DFT results

* Al2Ir2FeMnTi2 in P-4m2: r2SCAN electrons per atom (filled shells, Ir 5d) 8.0, band centre from the Fermi level (filled shells, Ir 5d) -3.57 eV, electrons per atom (filled shells, Al 3p) 2.6, band centre from the Fermi level (filled shells, Al 3p) -3.71 eV
* Co3Ca2As4 in P-4m2: r2SCAN mean Bader basin volume (Ca) 13.2 Å³, mean Bader basin volume (Co) 13.4 Å³, mean Bader basin volume (As) 22.6 Å³
* RhCoSrO6 in P1: r2SCAN+U energy of formation -1.4 eV per atom
* Ga3Rh2NiZr3 in P-62m: r2SCAN wavelength (dip in reflectance) 690 nm, reflectance (dip in reflectance) 53 %
* Cs2TlMoF6 in Fm-3m: r2SCAN+U effective density of valence states at 300 K 3.5e+21 per cm³, distance to the next valence band of its spin 0.00 eV, distance to the valence top of the other spin 1.33 eV
* SnPtNi in P21/m: r2SCAN site moments (Ni) 0.06 μB
* Ni6MoSb in Pmm2: r2SCAN nearest neighbours (Ni–Ni) 2.47 Å, nearest neighbours (Mo–Ni) 2.53 Å, nearest neighbours (Ni–Sb) 2.55 Å
* YBaBS4 in P21/m: r2SCAN electron density of states mass 1.2 m_e, effective density of conduction states at 300 K 3.5e+19 per cm³, distance to the next conduction band 0.88 eV, hole mass 0.92 m_e, hole density of states mass 1.6 m_e, effective density of valence states at 300 K 5e+19 per cm³
* Ti3Ba3O8 in P-1: r2SCAN+U largest spin moment within a sphere 0.64 μB
* ordered MoTe1.5Se0.5 in P3m1: r2SCAN with spin–orbit coupling valence spin splitting 0.00 meV, conduction spin splitting 28 meV
* Zn2Pd2Sc in C2/m: r2SCAN interband ε2 (0.5 eV) 46, interband ε2 (0.75 eV) 40, interband ε2 (1 eV) 34, interband ε2 (1.25 eV) 31, interband ε2 (1.5 eV) 26, interband ε2 (2 eV) 15
* ULi2Cs3Cl9 in P-3m1: HSE06 sizes of the largest moments within atomic spheres (U) 1.87 μB